crystal	space group	system	functional	remark	result	measured
stishovite (SiO2)	P42/mnm	(110) surface, 5.9 Å film	r2SCAN	-	VBM depth below vacuum 8.5 eV	SiO2 (amorphous): ionisation energy = 9.4 eV
nitratine (nitrate of soda)	-	Li_Na, 1 of 8 replaced	r2SCAN	-	calculated largest energy gap near the Fermi level 3.546 eV; calculated energy of the lowest unoccupied state relative to the highest occupied state 3.546 eV	-
hP12-WB2	P63/mmc	-	WC	-	DOS within ~0.4 eV of EF 0.274 states/eV per atom	-
hexagonal InGaO₃	P6₃/mmc, no. 194	(10-10) face, 5.8 Å thin film	PBEsol	-	γ_surf 0.9 J/m2	-
CuPt-ordered GaAlAs₂	-	(11-20) face, 8.1 Å thin film	r2SCAN	-	VBM depth below vacuum 5.4 eV	-
trigonal Ge₃C	P3m1, no. 156	-	LDA	doubtful: it includes the strain energy of another functional's geometry	formation energy 0.6 eV per atom	-
4H-germanium	P6₃/mmc, no. 194	(0001) face, 6.6-Å-thick slab passivated with hydrogen	PBE	-	CBM depth below vacuum 3.9 eV	-
hexagonal ZrWC₂	P-6m2, no. 187	-	PBEsol	-	formation energy -0.2 eV per atom	-
tetragonal In₂AlP₃	I-4m2, no. 119	-	PBEsol	-	calculated minimum direct energy gap 1.276 eV	-
trigonal AgGaO₂ (silver gallate)	P3m1, no. 156	(11-20) face, 4.7 Å thin film	PBE	-	CBM depth below vacuum 5.0 eV	-
monoclinic KFeSe₂	C2/c, no. 15	(001) face, 5.2 Å thin film	PBE	not the ground state	VBM depth below vacuum 4.6 eV	-
MnP-type nickel monosilicide	Pnma, no. 62	(001) face, 8.5 Å thin film	PBE	-	DOS within ~0.2 eV of EF 0.525 states/eV per atom	-
tetragonal Sr₂GaSbO₆	P4/mbm, no. 127	V_Ga (q = 0), periodic cell with 40 atoms	r2SCAN	doubtful	total spin magnetic moment of the cell 3 μB	-
rhombohedral SnSi₄C₃Ge₂	R3m, no. 160	(11-20) face, 7.0 Å thin film	PBE	-	average distance from each atom to its closest neighbor 2.052 Å; separation of the film's two opposite outermost atomic planes 7.030 Å; shortest interatomic distance d_min 1.807 Å	-
InSbSe3	-	neutral Sb-on-Se antisite (next to 3 In and 3 Sb) in a sheet, 35-atom cell	r2SCAN	doubtful	vacuum work function 5.9 eV	-
monoclinic TaMoAs₂I₂	Cm, no. 8	-	PBE+D3(BJ)	-	lattice parameter a 12.88 Å; lattice parameter b 3.494 Å; unit cell dimension c 6.066 Å; density ρ 8.379 g/cm3; average distance from each atom to its closest neighbor 2.629 Å; conventional unit-cell parameter β 99.02 deg	-